Calculated properties

Task: estimate the DFT-PBEsol result for rhombohedral KRb₃BeP₂ (R3m).
Answer: incompressibility 17 GPa

Q: What does DFT-PBEsol give for tetragonal TiTa₂Si₂ (P4/mbm)?
A: The incompressibility is 205 GPa.

Q: What does MACE-MPA-0+D3(BJ) (machine-learned potential) give for Hf2N2Se (Immm)?
A: The incompressibility is 114 GPa.

Q: What does MACE-MPA-0 (machine-learned potential) give for orthorhombic In₃RhGa₂ (Immm)?
A: The incompressibility is 61 GPa.

Task: estimate the DFT-PBEsol result for In2AlNSb2 (P3m1).
Answer: incompressibility 55 GPa

Q: What does DFT-HSE06 give for Ti6Al3CN2 (Cm)?
A: The incompressibility is 163 GPa.

Task: estimate the DFT-PBEsol result for Li6AsBi (P-6m2).
Answer: incompressibility 31 GPa

Task: estimate the PET-OMat-S (machine-learned potential) result for La2Lu4CuAg (I4mm).
Answer: incompressibility 46 GPa

Q: What does DFT-PBEsol give for rhombohedral Al₄P₂AsSb (R3m)?
A: The incompressibility is 72 GPa.

Task: estimate the DFT-HSE06 result for monoclinic Sc₂Nb₂O₇ (C2/m).
Answer: incompressibility 149 GPa

Task: estimate the DFT (LDA) result for tetragonal Al₃BN₂P₂ (P4̄m2).
Answer: incompressibility 154 GPa

Task: estimate the DFT-PBEsol result for tetragonal Ru₂NiGa (P4/mmm).
Answer: incompressibility 256 GPa